First-principles data

interstitial F in amorphous In-Ga oxide (In:Ga = 2:1), mean over sites by DFT (r2SCAN) (remark: a learned potential made the glass; not checked against measurements; a lower hop is often missed; one hop doesn't show how mobile it is) → lowest single-hop barrier (charge -1, F moves to another place) 0.96 eV
O vacancy in the near-interface region of SiO2 on polar-face 4H-SiC, 5.2 Å into the amorphous SiO2 from interface 1, the Si face, (0001), of 4H-SiC against SiO2, total charge 0, reaction: Si-Si + NH3 → Si-NH2 + H-Si by r2SCAN+rVV10 (remark: one path at one site in one model; an end point may not be fully relaxed; not checked against measurements) → energy of the final state relative to the neutral site alone and NH3 in the gas -1.73 eV
gas-phase dissociative ionization e⁻ + SeH(OSiMe3) → SeH + OSiMe3⁺ (rearranged) + 2 e⁻ by r2SCAN-D4//ωB97X-D3(BJ) (remark: not checked against measurements) → thermochemical threshold energy at 0 K 8.65 eV
amorphous 3:1:1 indium-gallium-zinc oxide, In atom (neighbours O at 2.04, 2.05, 2.09, 2.10 and 2.45 Å; nearest metal Ga at 2.92 Å; 2.27 Å from the defect) at an O vacancy (charge +2; the missing O was bonded to 2 In and 1 Ga; nearest metals Ga at 1.7 Å, In at 2.1 Å, In at 2.3 Å, In at 3.2 Å and Ga at 3.3 Å) by r2SCAN ΔSCF (remark: not checked against measurements; a learned potential made the glass; without the cell's charged background, about 0.2 eV higher per unit of positive charge) → core-level In 3d binding-energy shift (relative to its element's mean in the defect-free film) 0.36 eV
bilayer of MoSiGeN4 (N-Ge-N-Mo-N-Si-N from the bottom) on WSi2N4 in AbBcBbA CbBaBbC stacking, atomic planes listed from the bottom, A/B/C for anions, layers strained to share one in-plane unit cell by rev-vdW-DF2 (remark: not checked against measurements) → valence band maximum relative to the vacuum above -4.730 eV, conduction band minimum relative to the vacuum above -3.953 eV
copper (Fm-3m), periodically ordered alloy containing 1 Pt_Cu per 16 Cu lattice sites, Cu15Pt (neutral, Im-3m), loaded in tension along [110] with the transverse and shear stresses relaxed by DFT (r2SCAN) → volume change (at 10% tensile strain) 1.5 %
elimination of one N(CH3)2 ligand from surface-bound Mo((CH3)3CN)2(N(CH3)2)2, leaving Mo((CH3)3CN)2(N(CH3)2)* and N(CH3)2* on Mo(321) with a 7.8 H/nm² precoverage, supercell area of 1.67 nm² by harmonic transition-state theory on rev-vdW-DF2 (remark: this method missed its lab check on clean surfaces' barriers; the barrier may be far too high, as the path may not begin at the reactant's lowest pose; the saddle has no imaginary mode on a rigid slab; may be too fast, as any rise to the separated fragments isn't counted) → log10 of the forward rate constant in s⁻¹ (200 °C) 7.7, log10 of the forward rate constant in s⁻¹ (300 °C) 8.4, log10 of the forward rate constant in s⁻¹ (400 °C) 8.8, log10 of the reaction probability per collision from the gas (300 °C, if the layer doesn't block it) 0.0
reaction AlH(Cp)* → Al(Cp)* + H* on Al-terminated NiAl(100) by r2SCAN+rVV10//rev-vdW-DF2 (remark: the same calculation in rev-vdW-DF2 missed its lab check; an adsorbate's ring lies on the surface, and has nearly left its metal) → activation barrier from the adsorbed reactant 0.69 eV
α-cristobalite SiO2(101) with 4.9 single silanols per nm², band of the Si-O stretch of OH bonded to Si (mixed with the motion of the slab's own bonds; bend of OH bonded to Si; 5 modes per cell) at the reacting site before the step Hf-O-H* + TiCl4 → Hf-O-TiCl3* + HCl (earlier: HfCl4 binds at O-H and loses Cl as HCl, then H2O replaces the grafted group's Cl with OH, releasing HCl (three times)), 1.6 nm² cell by r2SCAN+rVV10 → mean length of the stretching bonds 1.620 Å, Cartesian force constant between the bond's two atoms (along the bond) 27.8 eV/Å², share of the named motion in the band 65 %
tetragonal strontium titanium oxide (I4/mcm), W-for-Ti substitution (WTi), charge +1, spin 1/2, about C1 symmetry, nucleus: Ti with 6 O at 1.88 to 2.03 Å, 3.95 Å from the atom with the most spin by hybrid DFT (HSE06) (remark: hardly checked against measurements for such a metal; some of the distortion may be the host's own; the orbital term is left out, and may be large) → axial ⁴⁷Ti hyperfine coupling b (A∥ = a + 2b) 1.03 MHz
gas-phase dissociation MgCpCl → MgCl + Cp by r2SCAN-D4//ωB97X-D3(BJ) (remark: not checked against measurements) → bond dissociation energy at 0 K 3.44 eV
aminated monoclinic HfO2(001) (bridging NH2: 3.8 nm⁻², bridging OH: 3.8 nm⁻²), F atom (in C4F5; bonded to C; F-C 1.36 Å) of reacted hexafluorobutadiene (split into C4F5 (on O) and F (on Hf)), 0.95 nm⁻² coverage by HSE06 ΔSCF on r2SCAN+rVV10 geometries (remark: not checked against measurements; the surface is metastable, as it has a lower form; other products may be lower; less sure, as electrons probably drifted into a level that the hole pulls down) → core-level F 1s binding-energy shift (relative to F bonded to C in gaseous C4F6, F-C 1.35 Å) -2.03 eV
a single Ag adatom on bare Si(100), with buckled dimers (p(2×2)) by transition-state theory on PBEsol with r2SCAN+rVV10's prefactor (remark: the same calculation in r2SCAN+rVV10 missed its lab check on barriers; the search for paths was incomplete) → rate per path of hopping in the easiest direction (25 °C) 450000 s⁻¹, rate per path of hopping in the easiest direction (100 °C) 1.2e+07 s⁻¹, rate per path of hopping in the easiest direction (250 °C) 5e+08 s⁻¹, rate per path of hopping in the easiest direction (400 °C) 4e+09 s⁻¹
OH-terminated amorphous InGaZnO4 (6.9 OH nm⁻²), surface Ga atom (bonded to 4 O, and to O of the adsorbate; 1.1 Å below the adsorbate-free surface's top heavy atom) beside the adsorbed product of the step O-TiCl3* + H2O → O-TiCl2(OH)* + HCl (earlier: TiCl4 binds at O-H and loses Cl as HCl), 0.86 nm⁻² coverage by HSE06 ΔSCF on r2SCAN+rVV10 geometries (remark: its lab check passed, but had no case like this; one small patch, and a learned potential made the glass; the surface is metastable, as it has a lower form; the product may have lower forms) → core-level Ga 2p3/2 binding-energy shift (relative to the substrate's own line) 0.44 eV
amorphous In-Ga-Zn oxide (In:Ga:Zn = 2:1:2), O atom (bonded to 1 In, 1 Ga and 2 Zn; to 1 In and 2 Zn without the defect; 3.92 Å from the defect) at an O vacancy holding one H (charge -1; as H on metal; the missing O was bonded to 1 Ga and 3 Zn; nearest metals Zn at 1.7 Å, Ga at 2.1 Å, Zn at 2.5 Å, Zn at 2.8 Å and In at 2.8 Å) by DFT (r2SCAN) (remark: such values missed their lab check; a learned potential made the glass; it may ionize in a larger cell; metals trap two of the electrons, and in HSE06 such forms are almost never as stable as charge +1) → quadrupole coupling C_Q of ¹⁷O 1.73 MHz, field-gradient asymmetry η 0.63
zinc-blende Si0.5Ge0.5, Se-for-Si substitution (SeSi), an ordered alloy, charge +1, spin 1/2, about Td symmetry, nucleus: Ge with 4 Si at 2.40 Å, 3.78 Å from the atom with the most spin, mean of 12 alike by hybrid DFT (HSE06) (remark: the isotropic part lacks core polarization) → isotropic ⁷³Ge hyperfine coupling a -6.94 MHz, axial ⁷³Ge hyperfine coupling b (A∥ = a + 2b) -0.30 MHz